First-principles data

h-BN (P63/mmc)
functional: DFT (r2SCAN)
conduction-band effective mass: 0.55 m₀

Ge2S3Se, 2D slab, on the lattice of Sn2S3Se
functional: DFT (r2SCAN)
remark: doubtful
conduction-band effective mass: 0.37 m₀

calcium carbonate (CaCO3) (Pnma), +0.8% biaxial strain in the (001) plane
functional: DFT (r2SCAN)
conduction-band effective mass: 1.34 m₀

YIn2N3 (P-3m1)
functional: r²SCAN+rVV10
conduction-band effective mass: 0.14 m₀